Q: What does HSE06 give for kieserite-type MgSeO4·H2O (space group C2/c)?
A: The computed electronic band gap is 5.88 eV.

Task: estimate the HSE06 result for SnSiF6 (space group P1).
Answer: computed electronic band gap 6.33 eV